r2SCAN meta-GGA predicts that orthorhombic TaAlO₄ (#36) (+0.75% biaxial strain in the (001) plane) (remark: doubtful) has an electron effective mass m* of 2.14 m₀.